NpRuZn [Imma, #74] | DFT-PBE | magnetic moment per atom: 1.08 μB/atom
RbKPdI6 [I-4, #82] | HSEsol | theoretical band gap: 0.88 eV
KAgAu2Se2 [C2/c, #15] | DFT-HSE06 | E_form: -0.52 eV atom⁻¹
MgRhBe [Pnma] | DFT-PBE | theoretical band gap: 0.00 eV
Mn4Co2Ge3 [Ima2, #46] | DFT-r2SCAN | E_form: -0.21 eV atom⁻¹
CsK2Au5 [P63/mmc] | DFT-r2SCAN | E_form: -0.31 eV atom⁻¹
Tl4OCl2 [P4/mmm] | DFT-HSE06 | theoretical band gap: 1.77 eV
LiAlSiI6Br2 [P213] | DFT-r2SCAN | calculated density: 3.51 g/cm^3 | ΔE vs. competing phases: 39 meV per atom | crystal binding energy relative to isolated atoms: 2.65 eV atom⁻¹
CsTcH8 [C2/m] | DFT-r2SCAN | magnetic moment per atom: 0.00 μB/atom
SrHBr [P63/mmc, #194] | DFT-PBE | E_form: -1.34 eV atom⁻¹
Fe3Ni3H2 [Cmmm, #65] | DFT-r2SCAN | E_form: -0.02 eV atom⁻¹
half-Heusler LiZnAs [F-43m, #216] | DFT-r2SCAN | atomic volume: 16.8 Å^3/atom